1. NbHfC (#8): vdW-DF2 (remark: doubtful: the cell and its end members may not have kept one structure) alloy formation enthalpy from the P-3m1 parent compounds Nb2C and Hf2C 4.998 meV atom⁻¹